Simulation summary

We ran r²SCAN+rVV10 on non-crystalline Nb11.6Al11Zr6.3Si4.3O66.8 (remark: a learned potential made the glass) and found that its mass density (ρ) is 4.028 g/cm³, its modulus of elasticity is 103 GPa, its mean coordination of the cations is 5.19, its average bond length is 1.926 Å and its formation energy per atom is -3.11 eV/atom.

We ran r²SCAN on non-crystalline Zr29.1Bi3Ti1.7O66.2 (remark: a learned potential made the glass) and found that its dielectric constant κ (static) is 25.8.

We ran r²SCAN+rVV10 on amorphous Si53Mg47 oxynitride with 38% N (remark: a learned potential made the glass) and found that its mass density (ρ) is 2.899 g/cm³, its modulus of elasticity is 140 GPa, its mean coordination of the cations is 4.38, its average bond length is 1.888 Å and its formation energy per atom is -2.24 eV/atom.

We ran r²SCAN with HSE06's shift on amorphous Hf48Zr35Si17 oxynitride with 47% N (remark: a learned potential made the glass) and found that its theoretical optical band gap Eg from the Tauc plot is 3.27 eV and its refractive index n at λ = 633 nm is 2.420.

We ran r²SCAN+rVV10 on non-crystalline arsenic-antimony-tellurium-selenium (10 at.% As, 24 at.% Sb, 58 at.% Te and 8 at.% Se) (remark: a learned potential made the glass) and found that its mass density (ρ) is 5.679 g/cm³, its modulus of elasticity is 20.5 GPa, its average coordination number Z is 2.50, its average bond length is 2.802 Å and its formation energy per atom is 0.0308 eV/atom.

We ran r²SCAN+rVV10 on non-crystalline germanium-antimony-tellurium-sulfur (16 at.% Ge, 5 at.% Sb, 71 at.% Te and 8 at.% S) (remark: a learned potential made the glass) and found that its mass density (ρ) is 5.309 g/cm³, its modulus of elasticity is 19.2 GPa, its average coordination number Z is 2.50, its average bond length is 2.686 Å and its formation energy per atom is 0.0319 eV/atom.

We ran r²SCAN with HSE06's shift on non-crystalline gallium-indium-arsenic-selenium (8 at.% Ga, 7 at.% In, 48 at.% As and 37 at.% Se) (remark: a learned potential made the glass) and found that its refractive index n at λ = 1550 nm is 3.284.

When non-crystalline Ga16.8Si11.6Zn11.6O60 is calculated with r²SCAN (remark: a learned potential made the glass), the dielectric constant κ (static) is 9.01.

We ran r²SCAN+rVV10 on amorphous Al38Hf35Ba27 oxide (remark: a learned potential made the glass) and found that its mass density (ρ) is 5.998 g/cm³, its modulus of elasticity is 85.8 GPa, its mean coordination of the cations is 5.73, its average bond length is 2.257 Å and its formation energy per atom is -3.43 eV/atom.

We ran r²SCAN with HSE06's shift on amorphous Ta62Al21Nb17 oxide (remark: a learned potential made the glass) and found that its theoretical optical band gap Eg from the Tauc plot is 4.38 eV and its refractive index n at λ = 633 nm is 2.038.

When non-crystalline gallium-arsenic-tellurium-selenium (6 at.% Ga, 15 at.% As, 10.3 at.% Te and 68.7 at.% Se) is calculated with r²SCAN+D3 (remark: a learned potential made the glass), the theoretical band gap excluding tail states is 1.38 eV.

We ran r²SCAN+rVV10 on non-crystalline Hf31Nb2O67 (remark: a learned potential made the glass) and found that its mass density (ρ) is 9.279 g/cm³, its modulus of elasticity is 159 GPa, its mean coordination of the cations is 6.56, its average bond length is 2.106 Å and its formation energy per atom is -3.68 eV/atom.

We ran r²SCAN with HSE06's shift on non-crystalline In17.4Zn13Hf10.1O59.4 (remark: a learned potential made the glass) and found that its refractive index n at λ = 633 nm is 2.064.

We ran r²SCAN+rVV10 on amorphous Si23Ge16Sb10Te51 (remark: a learned potential made the glass) and found that its mass density (ρ) is 4.854 g/cm³, its modulus of elasticity is 24.9 GPa, its average coordination number Z is 2.89, its average bond length is 2.609 Å and its formation energy per atom is 0.0540 eV/atom.

When amorphous Zr80Sr10Ta10 oxide is calculated with r²SCAN+rVV10 (remark: a learned potential made the glass), the mass density (ρ) is 5.645 g/cm³, the modulus of elasticity is 119 GPa, the mean coordination of the cations is 6.49, the average bond length is 2.170 Å and the formation energy per atom is -3.57 eV/atom.

When amorphous Ti59Zr22Hf19 oxide is calculated with r²SCAN+rVV10 (remark: a learned potential made the glass), the mass density (ρ) is 5.421 g/cm³, the modulus of elasticity is 144 GPa, the mean coordination of the cations is 6.06, the average bond length is 2.025 Å and the formation energy per atom is -3.48 eV/atom.